(010)-oriented monoclinic Sn₄Pd₂La₃ surface (space group C2/m, No. 12), 4.7 Å film by r2SCAN => surface energy 0.92 J m-2
Co2WSi2 (space group I4/mmm), (100) surface, 7.0 Å film by MACE-MPA-0 (machine-learned potential) => surface energy 2.28 J m-2